Formula & Space group & Case & Method & Remark & Result \\
\hline
Si & - & substitutional sulfur dopant paired with the fluorine interstitial (S_Si–F_i), charge 0, spin 1/2, about Cs symmetry, nucleus: F with 1 Si at 1.62 Å, part of the defect, 3.24 Å from the atom with the most spin & r2SCAN on HSE06 geometries & probably depends on the cell's size; sensitive to the k-mesh; rough, as it's sensitive to the k-mesh; in a test radical the isotropic part was over 25% off the all-electron value & ¹⁹F isotropic hfc constant 38.3 MHz; ¹⁹F dipolar hyperfine coupling T (A∥ = A_iso + 2T) 2.41 MHz \\
saddle point for the gas-phase BBr3 + SiHCl3 → BBr2SiCl3 + HBr silylation reaction & - & singlet pathway & ωB97X-D3(BJ) & - & length of the breaking B–Br bond 2.29 Å; Mayer bond order of the scissile boron–bromine bond 0.67; length of the breaking H–Si bond 1.94 Å; Mayer bond order of the scissile hydrogen–silicon bond 0.20; distance between the B and Si atoms of the bond being made 2.10 Å; Mayer's bond order for the nascent boron-silicon bond 0.69 \\
Al1 In1 P2 & P-4m2, no. 115 & substitutional cobalt impurity at the aluminum site (CoAl), dopant-favourable growth limit, (Δμ_Co, Δμ_Al) = (-0.38, -0.83) eV with respect to the elements & r2SCAN with HSE06 band edges & not converged with the cell's size; not checked against measurements & ΔEf(q = +1) with the Fermi energy at the VBM 1.77 eV \\
silicon vacancy close to the interface between a SiO2 overlayer and 4H-SiC(1-100) & - & interface 1, site 1.0 Å inside 4H-SiC, with 3 C and 1 O nearest neighbours bonded & HSE & one site in one model; the defect moves or rebonds away from this site; this method missed its lab check & Fermi contact term of the C-13 hyperfine interaction on the highest-spin-density atom, charge state -1 139.7 MHz \\
C1 Ti1 & Fm-3m, no. 225 & substitutional chromium impurity at the titanium site (CrTi) & optB86b-vdW on r2SCAN geometries & - & magnetic moment on the Cr atom 0 μ_B \\
gaseous Te(OH)(OMe) & - & name: hydroxo(methoxo)tellurium & binary-encounter-Bethe (BEB) theory on G0W0 levels//ωB97X-D3(BJ) & not checked against measurements & σ_ion (total, electron impact, 10 eV) 0.475 Å²; σ_ion (total, electron impact, 12 eV) 1.13 Å²; σ_ion (total, electron impact, 15 eV) 2.45 Å²; σ_ion (total, electron impact, 20 eV) 4.94 Å²; σ_ion (total, electron impact, 30 eV) 8.47 Å²; σ_ion (total, electron impact, 50 eV) 11.3 Å² \\
SiHI3 on Ni-terminated δ-Ni2Si(100) (b < a < c setting) with 2.9 PF3 nm⁻² preadsorbed & - & A = 1.05 nm² & RPBE//rev-vdW-DF2 & the same calculation in rev-vdW-DF2 missed its lab check on clean surfaces; the layer rearranges into a higher form than its reference, and a lower one may exist; an adsorbate has partly split; an adsorbed state may be short-lived & adsorption energy E_ads (negative = bound) -0.23 eV \\
amorphous In-Ga-O with In:Ga = 3:1 & - & O atom (neighbours In at 2.10 Å (which has 5 O), In at 2.14 Å (5 O), In at 2.18 Å (5 O); 2.86 Å from the defect) at an O vacancy (charge +2; the missing O was bonded to 4 In; nearest metals In at 2.2 Å, In at 2.4 Å, In at 2.7 Å, In at 2.7 Å and In at 3.3 Å), smeared by 1 eV, energy axis anchored to the peak position measured for ZnO & r2SCAN with a full core hole & not checked against measurements; a learned potential made the glass; includes a lasting rearrangement of the glass & maximum cross-section σ_max of the 1st of 3 O K-edge absorption peaks 0.90 Mb; X-ray absorption cross-section σ at the 2nd of 3 O K-edge peaks 0.73 Mb; O K-edge XANES peak cross-section (peak 3 of 3) 0.78 Mb \\
SiO2 on biaxially strained Si0.5Ge0.5(001) (in-plane lattice constant of Si) & - & Si dangling bond (backed by two Si and one Ge, a centre of the Pb family) near the interface, 0.9 Å into the Si0.5Ge0.5 from interface 1, total charge 0, reaction: Si-H → bare Si + H in a nearby bond & RPBE + transition-state theory with a kT/h prefactor & one path at one site in one model; more than one step, with one saddle converged; the same calculation in HSE06 missed its lab check & log10 of the zero-point-energy-corrected forward reaction frequency in Hz (s⁻¹) at 125 °C -15.5; log10 of the zero-point-energy-corrected forward reaction frequency in Hz (s⁻¹) at 400 °C -3.7 \\
CH2C(CH2)NCHCH_ad → CH2C(CH2)N_ad + C2H2_ad on NiSi(010) (Ni/Si-term., b < a < c) & - & - & r2SCAN+rVV10//rev-vdW-DF2 & the same calculation in rev-vdW-DF2 missed its lab check & transition-state energy relative to the adsorbed reactant 0.81 eV \\
elementary step CH3Cl* + * → CH3* + Cl* on Ni2Al3(10-11) with Al termination & - & - & harmonic transition-state theory on RPBE//rev-vdW-DF2 & - & log10 of the forward rate constant in s⁻¹ at 200 °C 11.2; log10 of the forward rate constant in s⁻¹ at 300 °C 11.5; log10 of the forward rate constant in s⁻¹ at 400 °C 11.8; common logarithm of the rate constant of the back reaction in s⁻¹ per site, at 300 °C and unit coverages -11.2; log10 of the fraction of gas-phase collisions with the surface that lead to reaction at 300 °C -3.2 \\
HfZrO4 & Pc & Si on Hf's site next to W on Hf's site, polar orthorhombic phase, Hf and Zr in alternate (001) planes, charge +1, spin 1/2, about C1 symmetry, nucleus: Hf with 7 O at 2.02 to 2.29 Å, 3.75 Å from the atom with the most spin & PBEsol on HSE06 geometries & - & atomic spin population (Voronoi partitioning) 0.005 electrons \\
C6H6 adsorbed on Si/Ti-terminated C54-TiSi2(131) (axes a < b < c) & - & - & detailed balance with unit sticking on r2SCAN+rVV10//rev-vdW-DF2 & the same calculation in rev-vdW-DF2 missed its lab check on binding energies & log10 k_des (s⁻¹) at 200 °C 1.9; log10 k_des (s⁻¹) at 300 °C 4.4; log10 k_des (s⁻¹) at 400 °C 6.2 \\
Mg1 O1 & - & substitutional platinum impurity at the magnesium site (PtMg), charge -2, atom: Pt with 4 O at 2.03 to 2.56 Å and 5 Mg at 2.34 to 2.60 Å, part of the defect & HSE06 ΔSCF on r2SCAN geometries & such values missed their lab check, which had only other elements & Pt 4f core-level binding energy shift relative to substitutional Pt on the Mg site in charge state +2 -8.00 eV \\
amorphous InGaZnO4 with 6.9 OH per nm² & - & band of the O-H stretch of weakly hydrogen-bonded OH bonded to Ga (one mode per cell) at the reacting site before the step O-GaMe2* + H2O → O-GaMe(OH)* + CH4 (earlier: GaMe3 binds at O-H and loses Me as CH4), 1.2 nm² cell & r2SCAN+rVV10 & one small patch, and a learned potential made the glass & mean length of the bonds involved in the stretch 0.969 Å; interatomic force constant along the bond axis, from the Cartesian Hessian 47.3 eV/Å²; H···O hydrogen-bond length 2.31 Å \\
amorphous Ga-Zn-O with Ga:Zn = 1:5 & - & O atom (bonded to 1 Ga and 3 Zn at 1.87 to 2.09 Å) (the higher in coupling of 2 such), defect-free quenched configuration #4 & r²SCAN & such values missed their lab check; a learned potential made the glass; the sign means little, as η is near 1 & ¹⁷O quadrupole coupling constant (C_Q) 2.73 MHz; EFG asymmetry parameter η 0.97 \\
amorphous form of In2O3 & - & O atom (of those within 4 Å) whose 1s level changes most at an O vacancy (charge +2) & LAK ΔSCF on r2SCAN geometries & not checked against measurements; a learned potential made the glass; some sites aren't minima in HSE06; some sites include a lasting rearrangement of the glass & O 1s ΔBE spread (1σ over 29 sites) 0.39 eV \\
cation-anion co-doped ZrO2 (Al on 3.12% of metal sites, H on 1.56% of anion sites) in the antipolar orthorhombic Pbca phase & - & fully relaxed, single Zr31AlO63H SQS & GGA-PBEsol & not checked against measurements & relative energy (polar Pca2_1 phase = 0) -4.0 meV per formula unit \\
monoclinic ZrO2 & - & substitutional carbon impurity at the oxygen site paired with a substitutional fluorine impurity at the oxygen site (CO–FO), charge 0, spin 1/2, on the O site with 4 Zr at a mean 2.21 Å and the O site with 3 Zr at a mean 2.09 Å, about C1 symmetry, nucleus: Zr with 5 O at 2.03 to 2.30 Å, 1 C at 2.20 Å and 1 F at 2.35 Å, 2.2 Å from the atom with the most spin & PBEsol on HSE06 geometries & this charge is never the stable one & atomic spin population (Voronoi partitioning) 0.038 electrons \\
a-Al2O3 on a-In3GaZn2O8 & - & Ga atom (bonded to 4 O at 1.86 to 1.89 Å; 2.9 Å from the defect's centre; 1.2 Å into the amorphous In3GaZn2O8 from the interface) at an O vacancy (charge +2; 1.1 Å into the amorphous In3GaZn2O8 from the interface) in a stack & HSE06 ΔSCF & atoms' shifts narrowly missed their lab check; one small model of the interface; includes a wider rearrangement of the stack & Ga 2p CLS vs. mean BE inside defect-free a-In3GaZn2O8 1.01 eV \\
NbI5* + H* → NbI4* + HI* on Si-terminated NbSi2(10-12) with a H precoverage of 9.8 per nm² & - & A = 1.53 nm² & RPBE//rev-vdW-DF2 & the surface itself rearranges; the layer rearranges into a higher form than its reference, and a lower one may exist; the barrier may be too high, as the path starts above the reactants' lowest state & activation energy relative to the separately adsorbed reactants 1.58 eV \\
clean Si-Co-Si trilayer-terminated CoSi2(111) & - & surface Co atom (bonded to 7 Si, and to Ti of the adsorbate; 0.7 Å below the adsorbate-free surface's top heavy atom) beside intact adsorbed Ti(OMe)4, areal coverage of 0.91 per square nanometer & RPBE ΔSCF on r2SCAN+rVV10 geometries & its lab check passed, but had no case like this; its calibration, in a metal, may not carry over & Co 2p3/2 core-level binding energy (CLBE, Fermi-level reference, aligned to one measured peak) 778.88 eV \\
the aqueous cleavage of the Si-N bond of Si(NH2)3-NH2 (a cluster model of silicon nitride) by H3PO4 & - & no further explicit waters, etchant at 1 mol/L, associative path & ωB97M-V/SMD//B3LYP-D4 & this method missed its lab check & free energy of the pre-reaction complex with respect to the isolated reactants at 25 °C -30.8 kJ/mol; free energy of TS1 (Si–O formation with H transfer) relative to the isolated reactants at 25 °C -13.8 kJ/mol; G_rel of the intermediate (adduct, 25 °C, separated reactants as reference) -95.4 kJ/mol; Gibbs energy at 25 °C of the second transition state, where the silicon–nitrogen bond breaks, referenced to infinitely separated reactants -62.2 kJ/mol; free energy of the product complex with respect to the isolated reactants at 25 °C -107.9 kJ/mol \\
monoclinic HfO2 & - & substitutional nitrogen impurity at the oxygen site paired with a substitutional titanium impurity at the hafnium site (NO–TiHf), charge +2, spin 1/2, on the O site with 3 Hf at a mean 2.08 Å, about C1 symmetry, nucleus: Hf with 7 O at 2.06 to 2.26 Å, 3.1 Å from the atom with the most spin & PBEsol on HSE06 geometries & - & atomic spin population (Voronoi partitioning) 0.008 electrons \\
N3 Nb4 & I4/mmm, no. 139 & substitutional gallium impurity at the niobium site (GaNb), energetically preferred site among the inequivalent ones & optB86b-vdW on r2SCAN geometries & not checked against measurements & Ga impurity formation energy, referenced to bulk Ga and bulk Nb 2.68 eV \\
hydroxylated h-La2O3(0001) (10.0 OH nm⁻²) & - & band of the bend of OH bonded to two La (the highest in wavenumber of 3 such; one mode per cell) at the reacting site before the step O-H* + MoO2Cl2 → O-MoO2Cl* + HCl, simulation cell of 1.2 nm² & GGA-PBEsol & not checked against measurements; one of several forms of this termination; rough, from few k-points & in-plane IR intensity per cell (x + y) 250 km/mol \\
orthorhombic Hf0.5Zr0.5O2 between W(001) electrodes with 6.0 more O per nm² & - & Hf atom (bonded to 6 O at 2.01 to 2.20 Å and 1 H at 2.30 Å; bonded to the added H; 3.0 Å into the orthorhombic Hf0.5Zr0.5O2 from the electrode's outer plane that the polarization points away from) at interstitial H (0.9 Å outside the electrode's outer plane that the polarization points away from) in a stack & LAK ΔSCF on r2SCAN geometries & atoms' shifts narrowly missed their lab check; one small model of the interface; the stack has a lower, rebuilt form; the frozen core made Hf's shifts 21% too large in test molecules & Hf 4f core-level shift (CLS) referenced to the same atom in the defect-free cell -0.02 eV \\
amorphous In-Ga-O with In:Ga = 1:2 & - & O atom (bonded to 3 In and 1 Ga; 3.70 Å from the defect) at interstitial H (charge -1; as H on metal; nearest metals Ga at 1.7 Å, In at 1.9 Å, Ga at 3.1 Å, Ga at 3.2 Å and In at 3.2 Å) & r²SCAN & not checked against measurements; a learned potential made the glass; usually not the lowest form at this charge; includes a lasting rearrangement of the glass; without the cell's charged background, about 0.2 eV higher per unit of positive charge; with the core hole its sign may differ & initial-state O 1s core-level binding energy shift relative to the O average in the defect-free film 0.15 eV; O 1s binding energy shift in the initial-state approximation, relative to the same atom without the defect 0.04 eV \\
MgAl2O4 spinel & Fd-3m, no. 227 & substitutional antimony impurity at the magnesium site (SbMg) & HSE & - & q_max (stable charge states) 3 e; lower end of the stable charge-state range -1 e \\
In1 P1 & - & substitutional cadmium impurity at the indium site paired with a substitutional silicon impurity at the indium site (CdIn–SiIn), charge 0, Cs symmetry, local vibrational mode: the 2nd highest of 8 found about its light atoms & r²SCAN & further local modes may be missing & fractional contribution of the defect's silicon atom to the kinetic energy of the mode 0.58; fractional contribution to the mode kinetic energy from a P neighbour 2.31 Å away from the Si of the defect 0.22; squared amplitude of the normalised mass-weighted eigenvector on a P atom 2.32 Å from the defect Si, larger of 2 such values 0.09; lesser of the fractional contributions to the mode kinetic energy from the 2 P neighbours 2.32 Å away from the Si of the defect 0.07; angular deviation from ⟨100⟩ of the motion of the silicon atom in the defect 26 ° \\
amorphous indium gallium zinc oxide with an atomic ratio of In:Ga:Zn = 10:1:1 & - & In atom (bonded to 5 O; to 6 O without the defect; 2.57 Å from the defect) at an O vacancy (charge 0; the missing O was bonded to 4 In; nearest metals In at 1.5 Å, In at 1.9 Å, In at 2.4 Å, In at 2.6 Å and In at 3.7 Å) & r²SCAN & not checked against measurements; a learned potential made the glass; includes a lasting rearrangement of the glass; with the core hole its sign may differ & initial-state In 1s core-level binding energy shift relative to the In average in the defect-free film 0.37 eV; In 1s binding energy shift in the initial-state approximation, relative to the same atom without the defect 0.43 eV \\
triply charged cation [Rh(NH3)5(H2O)]³⁺ in water & - & S = 0 state in an octahedral environment & B3LYP-D4/C-PCM with no outer waters & - & highest normal-mode frequency (harmonic) 3792 cm^-1 \\